According to r²SCAN+U, Sr₂CuNiO₄ (I4/mmm) has a mean atomic volume of 13.0 Å³/atom.
At the HSE06 level, lithium digermanate (Ccc2) shows a computed minimum direct band gap of 5.50 eV.